With MACE-MPA-0 (machine-learned potential), we obtain for SnGe2O6 in Ima2 a formation enthalpy of -1.7 eV per atom.
Calculations on ordered InSb0.25P0.75 in Cm, monoclinic with HSE12s yield a calculated Eg^dir of 0.466 eV.
With r2SCAN, we obtain for Zn2CdMgS4 in Cm, monoclinic a formation enthalpy of -1.1 eV per atom.
With PBEsol, we obtain for La2Cr4SiGe3C2 in I4mm an average volume per atom of 15 Å3/atom.
With PBEsol, we obtain for NiCaSiGe2 in I4mm, tetragonal an average volume per atom of 17 Å3/atom.
With r2SCAN+SOC, we obtain for Ru2TaV3 in P4/mmm, tetragonal a formation enthalpy of -0.3 eV per atom.
With HSE06, we obtain for Sn2K2Se5O in P1, triclinic a calculated VBM–CBM gap of 2.3 eV.
Calculations on Co2YP2 in I4/mmm, tetragonal (-1.6% biaxial strain parallel to (100)) with OFR2 yield an average volume per atom of 13 Å3/atom.
With PET-OMAD-S (machine-learned potential), we obtain for SnAg5 in R32, rhombohedral (+2.4% biaxial strain parallel to (10-10)) (remark: without LO-TO splitting) a highest-frequency Γ mode without LO–TO splitting of 147 cm⁻¹.
Calculations on CuNi2AuN in P4/mmm with AM05 yield an average volume per atom of 11 Å3/atom.
Calculations on Ga3AlN2AsSb in Pmm2, orthorhombic with SCAN yield a DOS near EF (about ±0.4 eV) of 0.177 states/eV per atom.
Calculations on SnHgAu2Te4 in I-42m, tetragonal with TPSS (remark: doubtful: it includes the strain energy of another functional's geometry) yield a formation enthalpy of 0.0 eV per atom.